Calculated properties

* LaAuAl3 (I4mm), (100) surface, 4.4 Å film: PBEsol density of states within about 0.2 eV of the Fermi level 0.612 states/eV per atom
* L12 LaTl3 (Pm-3m): PW91 density of states within about 0.2 eV of the Fermi level 0.466 states/eV per atom
* LaB6 (111) surface (Pm-3m), 9.5 Å film: LDA density of states within about 0.2 eV of the Fermi level 0.086 states/eV per atom
* SrAu2 (P6/mmm): WC density of states within about 0.2 eV of the Fermi level 0.322 states/eV per atom, mean Fermi velocity 8.277 10⁵ m/s
* Fe (110) surface (Fm-3m), 12.0 Å film: r²SCAN (remark: doubtful) density of states within about 0.2 eV of the Fermi level 1.712 states/eV per atom
* Au3Bi (100) surface (Pmmn), 6.8 Å film: PBEsol (remark: doubtful) density of states within about 0.2 eV of the Fermi level 0.414 states/eV per atom
* CuAu-type NiPt (110) surface, 5.7 Å film: PBEsol density of states within about 0.2 eV of the Fermi level 1.659 states/eV per atom, spin polarisation near the Fermi level -45.48 %, largest spin moment on one atom 0.873 μB
* ThSi2 (110) surface (I41/amd), 7.2 Å film: r2SCAN+SOC density of states within about 0.2 eV of the Fermi level 0.477 states/eV per atom
* RhRu2 (10-11) surface (P-3m1), 11.0 Å film: PW91 density of states within about 0.2 eV of the Fermi level 1.327 states/eV per atom
* LuB2, (11-20)-cut slab, about 10 Å thick, with Y for the outermost Lu: LDA density of states within about 0.2 eV of the Fermi level 0.444 states/eV per atom
* In2Bi (11-20) surface (P63/mmc), 10.8 Å film: PBEsol density of states within about 0.2 eV of the Fermi level 0.472 states/eV per atom
* PbSnSe2Te (R3m): rev-vdW-DF2 density of states within about 0.2 eV of the Fermi level 0.345 states/eV per atom
* IrCu (P-6m2): LDA density of states within about 0.2 eV of the Fermi level 1.135 states/eV per atom, mean Fermi velocity 3.094 10⁵ m/s
* HfWO4 (010) surface (Cmmm), 6.9 Å film: r²SCAN density of states within about 0.2 eV of the Fermi level 0.638 states/eV per atom
* TiNbC2 (R-3m), (10-10) surface, 5.4 Å film: LDA density of states within about 0.2 eV of the Fermi level 0.623 states/eV per atom
* TiSi2, (001)-cut slab, about 8 Å thick, with Zr for the outermost Ti: PBE density of states within about 0.2 eV of the Fermi level 0.562 states/eV per atom
* PdNiGe2 (010) surface (P21/m), 3.6 Å film: PBE density of states within about 0.2 eV of the Fermi level 0.622 states/eV per atom
* Ti3GaAl2 (001) surface (P2/m), 6.9 Å film: PBE density of states within about 0.2 eV of the Fermi level 1.299 states/eV per atom
* Nb2CoCuSn2 (P3m1): PBEsol density of states within about 0.2 eV of the Fermi level 0.793 states/eV per atom
* HfZrH4 (C2/m): r2SCAN+rVV10 density of states within about 0.2 eV of the Fermi level 0.178 states/eV per atom
* hcp In (0001) surface, 7.9 Å film: PBEsol density of states within about 0.2 eV of the Fermi level 0.525 states/eV per atom
* CoFe, (010)-cut slab, about 12 Å thick ({110} on the underlying cubic axes), with W for the outermost Fe: LDA density of states within about 0.2 eV of the Fermi level 1.321 states/eV per atom, spin polarisation near the Fermi level -39.86 %, largest spin moment on one atom 2.485 μB
* Mg2PtAg (110) surface (P4/mmm), 6.6 Å film: PBEsol (remark: doubtful) density of states within about 0.2 eV of the Fermi level 0.399 states/eV per atom
* Au (111) surface (Im-3m), 8.6 Å film: PBE density of states within about 0.2 eV of the Fermi level 0.390 states/eV per atom